a-InGaZnO4 (low density, 5.53 g/cc), O atom (bonded to 1 In and 3 Zn at 1.95 to 2.18 Å), no defects, quench #1 by LAK on r²SCAN geometries (remark: such values missed their lab check; a learned potential made the glass) => ¹⁷O quadrupole coupling constant (C_Q) 2.27 MHz
amorphous HfO2 bearing 6.7 fluorine atoms per square nanometer, N atom (bonded to 2 H and C, and to Hf of the surface) of intact adsorbed aniline, areal coverage of 0.84 per square nanometer by r²SCAN on r²SCAN+rVV10 geometries (remark: one small patch, and a learned potential made the glass; the surface is metastable, as it has a lower form) => N Bader charge (ground state) -1.27 e, q_Bader(N) with the core hole (hole charge included) -1.25 e, adsorbate's uptake of Bader electrons in response to core ionisation (overstates the charge transfer) 0.14
elemental silicon [Fd-3m, #227], shear displacement of 1/2[1-10] across the (111) slip plane, shuffle set, n = 10×10²⁰ cm⁻³ by PBEsol on r²SCAN geometries (remark: not checked against measurements) => unstable stacking fault energy γ_usf with relaxation only normal to the slip plane 1305 mJ/m²
low quartz (silicon(IV) oxide), Zn_Si defect, spin magnetic moments of 1 and 0 μB in charge states +1 and 0, respectively, metastable in charge state +1 by DD-r²SCAN + one-dimensional multiphonon theory with HSE06 coupling (remark: it has rearranged away from the named sites; the same atoms are lower as another defect; one vibration describes it poorly; from an extrapolated curve; other routes probably dominate; such values missed their lab check badly, and real capture can be far faster) => direct multiphonon-emission cross section for valence-band hole capture at 300 K, q = 0 4.9e-18 cm²
bare Ru(0001), F atom (in F5W; bonded to W, and to Ru of the surface; F-W 1.97 Å, F-surface Ru 2.21 Å; one of 2 alike) of the adsorbed product of the step WF6 → WF5* + F*, coverage 0.99 per nm² by PBEsol ΔSCF on r²SCAN+rVV10 geometries (remark: its lab check passed, but had no case like this; the product may have lower forms) => binding energy Eb of the fluorine 1s level with respect to the Fermi energy after calibration to one experimental line 684.49 eV
the reaction Mo((CH3)3CN)2Cl2(g) + 1/3 O3(g) → Mo(s) + 2 CH3C(CH3)NH(g) + 1/2 C2H4(g) + CO(g) + 2 HCl(g) by CCSD(T) with measured sublimation enthalpies => enthalpy change of the reaction at 298 K 0.34 eV